Calculations on a complex of a substitutional Mg impurity at the Al site and a H interstitial defect in alpha-Al2O3 (charge 0, C1 symmetry, local vibrational mode: the 2nd highest of 3, a bend or wag of H across its bond to O) with HSE06 at r2SCAN's lattice yield a harmonic wavenumber of 1375 cm-1.
Calculations on the reaction Cl* + H* → HCl(g) (recombinative desorption) at neighbouring atoms of two dimers in one row (Si-Cl and Si-H) on H-terminated Si(001)-(2×1) apart from the reaction site, with one subsurface Sn atom directly below the reaction site (2.36 nm² surface cell) with transition-state theory on r2SCAN+rVV10 (remark: this method missed its lab check on barriers; a lower path may exist; the products lie above the transition state) yield a log10 of the rate constant of crossing the barrier in s⁻¹ (400 °C) of -8.0, a log10 of the rate constant of crossing the barrier in s⁻¹ (600 °C) of -2.9, a log10 of the rate constant of crossing the barrier in s⁻¹ (800 °C) of 0.3 and a log10 of the rate constant of crossing the barrier in s⁻¹ (1000 °C) of 2.4.
With LAK on r2SCAN geometries, we obtain for an H atom (of a hydroxyl; nearest O at 0.979 and 2.02 Å; its O has In at 2.10 Å (which has 4 O), In at 2.26 Å (6 O)) at interstitial H (charge +1; as a hydroxyl; nearest metals Zn at 2.5 Å, Zn at 2.6 Å, In at 2.6 Å, In at 2.6 Å and In at 2.8 Å) in amorphous InGaZnO_x (In/Ga/Zn molar ratio 5/1/6) (remark: such values missed their lab check, which had only other elements; a learned potential made the glass) a quadrupole coupling C_Q of ²H of 0.256 MHz and a field-gradient asymmetry η of 0.05.
Calculations on the gas-phase dissociative electron attachment e⁻ + SiMe(OSiH3) → SiMe + SiH3O⁻ with r2SCAN-D4//ωB97X-D3(BJ) (remark: not checked against measurements) yield a thermochemical threshold energy at 0 K of 2.06 eV.
Calculations on wet-chemical oxidation of the Ge–Ge bond in the germanium model GeH2(GeH3)-GeH3 with aqueous Cl2 as the oxidant (single-step oxidation in 1 M etchant, 3 extra water molecules treated explicitly) with LC-ωPBE-D3(BJ)/SMD//B3LYP-D4 (remark: this method missed its lab check) yield a Gibbs energy of the reactant complex relative to the separated reactants (25 °C) of 27.9 kJ/mol, a Gibbs energy of the transition state relative to the separated reactants (2 Ge-Cl bonds form, Ge-Ge breaks and Cl-Cl breaks, 25 °C) of 120.2 kJ/mol and a Gibbs energy of the product complex relative to the separated reactants (25 °C) of -275.2 kJ/mol.
With LAK on r2SCAN geometries, we obtain for an O atom (bonded to 1 In, 1 Ga and 1 Zn; 2.55 Å from the defect) at an O vacancy (charge +2; the missing O was bonded to 1 In, 1 Ga and 1 Zn; nearest metals Zn at 2.0 Å, Ga at 2.5 Å, In at 2.5 Å, Zn at 3.2 Å and Ga at 3.6 Å) in amorphous In-Ga-Zn oxide (In:Ga:Zn = 4:2:3) (remark: such values missed their lab check; a learned potential made the glass) a quadrupole coupling C_Q of ¹⁷O of 5.00 MHz.
Calculations on Zn-Hf co-doped wurtzite GaN with 16.7% Zn and 16.7% Hf on the cation sites ((0001) film, εxx = εyy = -2%, single SQS cell (Ga32Zn8Hf8N48)) with r²SCAN (remark: not checked against measurements) yield a lattice constant a of 3.200 Å and a lattice constant c of 5.312 Å.
Calculations on the reaction Si-H* + CoCp2 → Si-Co(C5H5)* + CpH (ligand exchange on a hydrogen-ended surface) on H-passivated Si(100)-(2×1), each dimer atom bonded to one H (1.18 nm² surface cell) with r2SCAN+rVV10 yield a zero-point correction to the activation barrier (from the adsorbed state) of -0.05 eV, a zero-point correction to the transition-state energy (relative to the separated reactants) of -0.04 eV and a zero-point correction to the adsorption energy before reaction of 0.01 eV.
With rev-vdW-DF2, we obtain for the reaction Al(CH3CH(CH2)CH3)(Me-amd)* → Al(CH3CH(CH2)CH3)* + Me-amd* on Al/Ni-terminated NiAl(110) (Me-amd: N,N'-dimethylacetamidinate) (remark: this method puts whole depositions too far uphill) a reaction energy (each species adsorbed separately) of 0.50 eV.
With a mean-field microkinetic model on RPBE//rev-vdW-DF2 (worse than guessing on published processes), we obtain for thermal atomic layer deposition of Mo on Mo(321) from MoCl5 and B2H6, with MoCl5 dosed first (doses: 10 Pa for 2 s then 100 Pa for 10 s, with 5 s purges) (remark: this model missed its lab check; every site acts as a step edge in the model; saturation is unsure, as dense layers rebuild the surface; near this end, etching may be this functional's error) a highest temperature of the ALD window (scanned from 50 to 400 °C) of 325 °C.
With PBE0-D3(BJ)/SMD//B3LYP-D4, we obtain for the aqueous cleavage of the Si-H bond of Si(AsH2)(SiH3)(OH)-H (a cluster model of silicon with arsenic) by HF (1 M etchant, 3 more waters treated explicitly, associative channel) (remark: this method missed its lab check) a Gibbs energy barrier at 25 °C (largest rise from the reactants or any minimum reached first) of 58.4 kJ/mol and a log10 of the Eyring rate per bond in s⁻¹ (25 °C, 1 mol/L of etchant) of 2.6.
With ωB97M-V without VV10//ωB97X-D3(BJ), we obtain for gaseous Si(OMe)3(OtBu) (name: (tert-butoxy)trimethoxysilane) (remark: not checked against measurements) a mean static electronic polarizability of 18.5 Å³.
Calculations on a substitutional Fe impurity at the Ga site in beta-Ga2O3 (charge 0, spin 5/2, on the Ga site with 6 O at a mean 2.00 Å, about Cs symmetry, nucleus: Ga with 4 O at 1.83 to 1.86 Å, 3.3 Å from the atom with the most spin, mean of 2 alike) with r2SCAN on HSE06 geometries (remark: the isotropic part lacks core polarization; in a test radical the isotropic part was over 25% off the all-electron value) yield an isotropic ⁶⁹Ga hyperfine coupling a of 6.45 MHz and an axial ⁶⁹Ga hyperfine coupling b (A∥ = a + 2b) of 0.78 MHz.
With rev-vdW-DF2 with HSE06 band edges, we obtain for a substitutional Zr impurity at the Al site in cubic AlSb (space group F-43m) (μi = μi(pure element) for every species) (remark: not checked against measurements) a formation energy with Fermi level in mid gap of 1.47 eV and a most stable charge with Fermi level in mid gap of 1 e.
Calculations on polar orthorhombic (Pca21) HfO2 with Sc on 3.12% of the cation sites and F on 1.56% of the anion sites (stress-free, one quasi-random Hf31ScO63F cell, uniform polarization reversal with oxygen crossing the cation planes, through Pbcm) with LDA (remark: not checked against measurements) yield a switching barrier of 162.2 meV per formula unit, an energy of the reversed state relative to the start, with the dopants left in place of 0.0 meV per formula unit and a spontaneous polarization (half the charge switched along c) of 66.6 μC/cm².
With CCSD(T)//ωB97X-D3(BJ), we obtain for the gas-phase dissociation MgH(tBu) → MgH + tBu (remark: not checked against measurements) a bond dissociation energy at 0 K of 2.13 eV.